Simulation summary

When Al on C's site next to interstitial C in C (Fd-3m) (charge -2, spin 1/2, about Cs symmetry, nucleus: C with 4 C at 1.43 to 1.60 Å, 2.25 Å from the atom with the most spin, mean of 2 alike) is calculated with HSE06, the isotropic ¹³C hyperfine coupling a is 35.0 MHz, the axial ¹³C hyperfine coupling b (A∥ = a + 2b) is 3.31 MHz, the net spin on the atom (in its Voronoi cell) is 0.028 electrons, the net s spin on the atom (in its PAW sphere) is 0.005 electrons and the net p spin on the atom (in its PAW sphere) is 0.014 electrons.
We ran HSE06 on the Sc_{Si}-V_{C} associate in 4H-carborundum (4H polytype, charge -2, spin 1/2, on the hexagonal site of C and the quasi-cubic site of Si, about Cs symmetry, nucleus: C with 4 Si at 1.85 to 1.90 Å, 3.58 Å from the atom with the most spin, mean of 2 alike) and found that its isotropic ¹³C hyperfine coupling a is 9.03 MHz, its axial ¹³C hyperfine coupling b (A∥ = a + 2b) is 1.88 MHz, its net spin on the atom (in its Voronoi cell) is 0.017 electrons, its net s spin on the atom (in its PAW sphere) is 0.002 electrons and its net p spin on the atom (in its PAW sphere) is 0.007 electrons.